Computed values

PbCd4Te2Se3 (Cm) by GGA-PBEsol (remark: doubtful: the cell and its end members may not have kept one structure) -> PbCd$_4$Te$_5$–PbCd$_4$Se$_5$ mixing energy (Imm2 endmembers as reference) -2.095 meV atom⁻¹
orthorhombic PbCd$_4$Te$_4$Se (Imm2) by GGA-PBEsol (remark: doubtful: the cell and its end members may not have kept one structure) -> PbCd$_4$Te$_5$–PbCd$_4$Se$_5$ mixing energy (Imm2 endmembers as reference) -0.509 meV atom⁻¹
PbCd4TeSe4 (Cm) by HSE (remark: doubtful: it includes the strain energy of another functional's geometry) -> PbCd$_4$Te$_5$–PbCd$_4$Se$_5$ mixing energy (Imm2 endmembers as reference) 2.48 meV atom⁻¹